r2SCAN predicts that monoclinic ScO$_{2}$ (scandium dioxide) (C2/m) (-1.2% biaxial strain in the (001) plane) (remark: doubtful) has a directional harmonic mean hole mass ⟨1/m$_{h}$*⟩⁻¹ of 2.388 m₀.
PBEsol predicts that monoclinic TaLuS$_{4}$ (P2/c) has a directional harmonic mean hole mass ⟨1/m$_{h}$*⟩⁻¹ of 0.390 m₀ and a median optical transition energy of 3.411 eV.
optB88-vdW gives monoclinic C$_{2}$H$_{8}$N$_{6}$NiS$_{2}$ (P2$_{1}$/c) (remark: doubtful) a directional harmonic mean hole mass ⟨1/m$_{h}$*⟩⁻¹ of 4.713 m₀.
PBEsol+D4 predicts that rhombohedral CSe$_{2}$ (carbon diselenide) (R-3c) (at 1 GPa) has a directional harmonic mean hole mass ⟨1/m$_{h}$*⟩⁻¹ of 1.261 m₀.